Computed values

amorphous InGaZnO₄ (a-InGaZnO₄), O atom (bonded to 1 In, 1 Ga and 1 Zn; 2.70 Å from the defect) at an O vacancy holding one H (charge +1; as H on metal; the missing O was bonded to 2 Ga and 1 Zn; nearest metals Zn at 2.2 Å, Ga at 2.2 Å, Ga at 2.4 Å, Zn at 2.8 Å and Ga at 3.2 Å) by HSE06 on r2SCAN geometries (remark: such values missed their lab check; a learned potential made the glass) → ¹⁷O C_Q 4.55 MHz